Simulation summary

At the r2SCAN with independent particles and HSE06's gap, where absorption reaches 1 per μm level, Dy3InSe6 (Pnnm, no. 58) (gap: HSE06, wavelength: 589, thickness: 500) (remark: 0.43 eV above the gap) shows an optical absorption edge taken at α = 1 μm⁻¹ of 1.81 eV.
At the r2SCAN with independent particles and HSE06's gap, where absorption reaches 1 per μm level, Sn3V4O16 (C2/m, no. 12) (gap: HSE06, wavelength: 589, thickness: 500) (remark: by direct transitions alone, 0.20 eV above the indirect gap) shows an optical absorption edge taken at α = 1 μm⁻¹ of 4.56 eV.
At the r2SCAN with independent particles and HSE06's gap, where absorption reaches 1 per μm level, Ba3CaMgSi2N6 (Cc, no. 9) (gap: HSE06, wavelength: 589, thickness: 500) (remark: by direct transitions alone, 0.47 eV above the indirect gap) shows an optical absorption edge taken at α = 1 μm⁻¹ of 3.33 eV.
At the r2SCAN with independent particles and HSE06's gap, where absorption reaches 1 per μm level, Na4Ga3Ge3O12(OH) (R3c, no. 161) (gap: HSE06, wavelength: 589, thickness: 500) shows an optical absorption edge taken at α = 1 μm⁻¹ of 5.13 eV.
At the r2SCAN+U with independent particles and HSE06's gap, where absorption reaches 1 per μm level, Mg2Ni2Ta2O9 (P-3c1, no. 165) (gap: HSE06, wavelength: 589, thickness: 500) shows an optical absorption edge taken at α = 1 μm⁻¹ of 5.10 eV.
According to r2SCAN with independent particles and HSE06's gap, where absorption reaches 1 per μm, ThTiO4 (I4_1/a, no. 88) (gap: HSE06, wavelength: 589, thickness: 500) (remark: by direct transitions alone, 0.11 eV above the indirect gap) has an optical absorption edge taken at α = 1 μm⁻¹ of 5.55 eV.
At the r2SCAN+U with independent particles and HSE06's gap, where absorption reaches 1 per μm level, MnHfO3 (R3c, no. 161) (gap: HSE06, wavelength: 589, thickness: 500) (remark: 0.35 eV above the gap) shows an optical absorption edge taken at α = 1 μm⁻¹ of 4.97 eV.
At the r2SCAN with independent particles and HSE06's gap, where absorption reaches 1 per μm level, Zn4TiGe2SiN8 (P2) (gap: HSE06, wavelength: 589, thickness: 500) (remark: by direct transitions alone, 0.30 eV above the indirect gap) shows an optical absorption edge taken at α = 1 μm⁻¹ of 4.09 eV.
At the r2SCAN with independent particles and HSE06's gap, where absorption reaches 1 per μm level, CuGa2O2(PO4) (C2/c, no. 15) (gap: HSE06, wavelength: 589, thickness: 500) (remark: 1.75 eV above the gap) shows an optical absorption edge taken at α = 1 μm⁻¹ of 4.94 eV.
At the r2SCAN with independent particles and r2SCANh's gap, where absorption reaches 1 per μm level, PbCu12Zn6Ge5S24 (C2, no. 5) (gap: own, wavelength: 589, thickness: 500) shows an optical absorption edge taken at α = 1 μm⁻¹ of 1.07 eV.
At the r2SCAN with independent particles and HSE06's gap, where absorption reaches 1 per μm level, Mg7Cd5O12 (P-3m1, no. 164) (gap: HSE06, wavelength: 589, thickness: 500) (remark: 0.92 eV above the gap) shows an optical absorption edge taken at α = 1 μm⁻¹ of 2.49 eV.
According to r2SCAN with independent particles and HSE06's gap, where absorption reaches 1 per μm, ordered BSe0.5S0.5 (R3m, no. 160) (gap: HSE06, wavelength: 589, thickness: 500) (remark: by direct transitions alone, 1.45 eV above the indirect gap) has an optical absorption edge taken at α = 1 μm⁻¹ of 4.04 eV.